First-principles data

Q: What does DFT-r2SCAN give for pyrite FeS₂?
A: The formation energy is -0.51 eV per atom.
Experimentally, it has a formation enthalpy of -178.2 kJ/mol (pyrite, 298.15 K).

Task: estimate the HSE06+D3 result for LaBiO₂I₂ (P4mm).
Answer: volume 23.9 Å³ per atom

Task: estimate the r2SCAN+rVV10 result for K₃Li₇Be₁₀P₁₀ (Pm).
Answer: formation energy -0.60 eV per atom

Task: estimate the r2SCAN+U result for Fe₂CrVO₆ (R3).
Answer: volume 10.0 Å³ per atom

Task: estimate the a learned potential, on a structure that the potential relaxed and DFT didn't result for LiTlF₂ (P2₁/m).
Answer: volume by a learned potential, on a structure that it relaxed and DFT didn't 14.37 Å³ per atom, formation energy by a learned potential, on a structure that it relaxed and DFT didn't -2.395 eV per atom and energy above rivals by a learned potential, on a structure that it relaxed and DFT didn't 66 meV per atom

Q: What does DFT-r2SCAN give for ZnFe₂TcO₆ (R32)?
A: The largest atomic moment is 3.73 μB, the magnetisation is 0.00 T and the lead of parallel spins over the best other order is -220 meV per magnetic atom.

Q: What does r2SCANh give for Li₄Cu₂Se₃ (P-3m1)?
A: The calculated band gap is 2.08 eV.

Q: What does DFT-PBE give for MnCo₃C (Pm-3m)?
A: The largest atomic moment is 3.71 μB, the magnetisation is 1.39 T, the size of the spin polarisation at Fermi level is 15 % and the lead of parallel spins over the best other order is 47 meV per magnetic atom.

Task: estimate the DFT-r2SCAN result for FeTaO₄ (C2/m).
Answer: magnetic moment 0.00 μB per atom

Task: estimate the DFT-r2SCAN result for LiAlS2 (R-3m).
Answer: magnetic moment 0.00 μB per atom

Task: estimate the DFT-HSE06 result for LaScS₄ (P2₁).
Answer: calculated least direct gap 1.76 eV

Q: What does DFT-r2SCAN give for TiVB₃ (Pmma)?
A: The magnetic moment is 0.00 μB per atom.